When As substituting for Se in a sheet of Ga2SeS (1 in 8) is calculated with HSE06 hybrid DFT, the E$_{vac}$ − E$_{VBM}$ is 6.26 eV. We ran HSE06@PBE on a two-dimensional structure of BiSb$_{3}$Se$_{4}$Te$_{2}$ (Pm) (2-layer stack) and found that its E$_{vac}$ − E$_{VBM}$ is 5.36 eV. When the (110) facet of BrCaCl (P2/m) (film 10.6 angstroms in thickness) is calculated with r2SCAN meta-GGA, the E$_{vac}$ − E$_{VBM}$ is 7.15 eV. When the (11$\bar{2}$0) facet of GaInP$_{2}$ (P3m1) (film 8.0 angstroms in thickness) is calculated with r2SCAN meta-GGA, the E$_{vac}$ − E$_{VBM}$ is 5.65 eV.